Calculated properties

PBEsol predicts that a (101)-oriented surface of Zr-Pd-Al compound Zr3Pd2Al [P4/mmm, #123] (slab thickness = 11.7 Å) has a surface formation energy of 2.0 J m-2. HISS gives CaCO3 [P-1, #2] a computed band gap of 7.9 eV. SOGGA11 gives substitutional Ge on the In site (GeIn) in NaAgIn2Te4 (sodium silver indium telluride) [I-42m, #121] (1 in every 8 substituted) (remark: doubtful: it includes the strain energy of another functional's geometry) a substitution energy E_sub of 1.4 eV. PBEsol gives substitutional Al on the Si site (AlSi) in TbFe2Si2 (terbium iron silicide) [I4/mmm, #139] (1 in every 10 substituted) (remark: not the ground state) a lattice parameter a of 3.920 Å, a lattice parameter c of 9.440 Å, a mean dopant–neighbour distance over the 5 closest atoms of 2.369 Å and an atomic volume change ΔΩ/Ω0 of 1.198 %. LAK predicts that a (100)-oriented surface of RbCaCl3 (rubidium calcium chloride) [P4/mbm, #127] (slab thickness = 11.0 Å) has a CBM depth below vacuum of 2.1 eV. r²SCAN-L gives substitutional Sc on the Ti site (ScTi) in Ti-Pt-Cu compound TiPtCu4 [F-43m, #216] (1 in every 4 substituted) (remark: doubtful: it includes the strain energy of another functional's geometry) a substitution energy E_sub of -0.8 eV. HSE06 gives Sc4Sn2N (scandium tin nitride) [I4/mmm, #139] a computed band gap of 0.0 eV. PET-OMAD-S (machine-learned potential) gives chalcopyrite MgSiAs2 a volume of 23 Å³ per atom. AM05 gives the (10-10) surface of TaCrAlC [P63mc] (7.7 Å film) an average DOS within approximately ±0.2 eV of the Fermi level of 0.793 states/eV per atom, a near-EF spin polarization of 16.34 % and a max. atomic spin moment ms of 2.849 Bohr magnetons. SevenNet-0 (machine-learned potential) gives substitutional N on the S site (NS) in β-HgS [F-43m, #216] (1 in every 16 substituted) a substitution energy E_sub of 3.2 eV. DD-RSH-CAM gives a neutral vacant Na site (VNa) (9-fold site) in Na4CdAs2 (sodium cadmium arsenide) [R-3m, #166] (28-atom supercell) (remark: doubtful: differences from other cells or methods may come from unequal k-meshes, smearings or other settings) a computed widest DOS gap near the Fermi level EF of 0.661 eV, a net spin magnetisation per cell of 1 Bohr magnetons and a max. atomic spin moment ms of 0.143 Bohr magnetons. LDA predicts that GaAl3PSb3 [R3m] has an average DOS within approximately ±0.2 eV of the Fermi level of 0.043 states/eV per atom.